DFT results

PBEsol at r2SCAN's lattice gives F on C's site next to a vacancy of Si in 4H-SiC in P63mc (4H polytype, charge -1, Cs symmetry) a mean distance from F to 2 Si neighbours (for the defect's F) of 1.933 Å.